First-principles data

Q: What does LDA give for Ba2RhAgN (P4/mmm)?
A: The density of states within about 0.4 eV of the Fermi level is 0.410 states/eV per atom.

Q: What does PBEsol give for an In-on-Sn substitution (In$_\text{Sn}$) in SrLa$_2$Sn$_2$ (P4/mbm, no. 127) (1 in every 12 substituted)?
A: The density of states within about 0.4 eV of the Fermi level is 0.809 states/eV per atom.